Task: estimate the HSE06 result for Na on In's site in zinc-blende InSb (F-43m) (remark: this charge state isn't settled).
Answer: distance from the Na atom to its nearest neighbour, Sb (charge 0) 2.97 Å, displacement of the Na atom from the lattice site (charge 0) 0.87 Å, distance from the Na atom to its nearest neighbour, Sb (charge -1) 2.86 Å, displacement of the Na atom from the lattice site (charge -1) 0.61 Å, distance from the Na atom to its nearest neighbour, Sb (charge -2) 3.00 Å and displacement of the Na atom from the lattice site (charge -2) 2.45 Å

Task: estimate the HISS result for the O-site F dopant in amorphous InGaZnO (In/Ga/Zn = 1/3/6) (at an O site originally bonded to Ga at 1.83 Å, Zn at 2.04 Å, In at 2.13 Å) (remark: a learned potential made the glass; not checked against measurements; one site in one model).
Answer: reaction energy of filling the O vacancy (negative if favourable) (from ½F2, charge 0 when empty and +1 when filled, Fermi level at the conduction band minimum) -4.57 eV and reaction energy of filling the O vacancy (negative if favourable) (from ½F2, charge +2 when empty and +1 when filled, Fermi level at the conduction band minimum) -4.89 eV

Q: What does r2SCAN+rVV10 give for the etch step (*Si)Si(OH)3 + OH(g) → *Si• + Si(OH)4(g) (OH• breaking the last Si-Si back bond; once the site has reacted with 2 H2O) on mono-H-terminated Si(111), one H per top-layer Si (1.15 nm² cell) (remark: not checked against measurements; its electronic state is in doubt)?
A: The reaction energy (from the separated reactants to the adsorbed products, before desorption) is -3.96 eV and the desorption energy of the gaseous product is 0.44 eV.

Q: What does PBEsol give for Pca2₁ Hf0.5Zr0.5O2 with Lu on 3.12% and Ta on 3.12% of the cation sites (stress-free, one quasi-random Hf15Zr15LuTaO64 cell, lowest unconstrained path found for polarization reversal in 32 formula units) (remark: not checked against measurements)?
A: The switching barrier is 51.9 meV per formula unit.